According to r²SCAN, Cu2CoGeSe4 (I-42m) has a magnetic moment per atom of 0.00 Bohr magnetons per atom.
According to optB86b-vdW, RhPdAg4 (Pmmm) has a magnetic moment per atom of 0.09 Bohr magnetons per atom.
According to LDA, intermetallic TiAuAg2 (No. 139) has a magnetic moment per atom of 0.02 Bohr magnetons per atom.
At the TM level, intermetallic Fe9Zn2Cd (No. 65) (remark: doubtful) shows a magnetic moment per atom of 0.85 Bohr magnetons per atom.
At the rVV10 level, intermetallic CoNi2Ga (No. 123) (uniaxially strained by -2% along [001]) shows a magnetic moment per atom of 0.49 Bohr magnetons per atom.
According to HSE06, intermetallic Mn3Al (No. 225) (remark: not the ground state) has a magnetic moment per atom of 3.11 Bohr magnetons per atom.
At the vdW-DF-cx level, antiperovskite InCo3N (in the Co3PdN lattice) shows a magnetic moment per atom of 0.49 Bohr magnetons per atom.
According to r2SCAN+rVV10, intermetallic Mg6NbV2Pb3 (No. 12) (in the Mg6Ti2NbPb3 lattice) has a magnetic moment per atom of 0.32 Bohr magnetons per atom.